Simulation summary

Compound & System & Method & Remark & Energy of the 0/-1 transition level relative to the valence-band edge of GaAs [eV] \\
\hline
missing Ga atom near the Al2O3/Ga-terminated GaAs(001) interface & 6.1 Å into the GaAs from interface 1, the upper cation-terminated (001) face of GaAs against Al2O3, at a site bonded to 4 As & HISS & one site in one model; a metastable level in HSE06; the defect moves or rebonds away from this site; not converged with the cell's size; a broken-symmetry spin state; the same calculation in HSE06 missed its lab check & 0.28 \\